First-principles data

MgCuP in Pnma, +2% biaxial strain in the (100) plane, other dimensions held; r2SCAN+rVV10; calculated Eg^dir 1.041 eV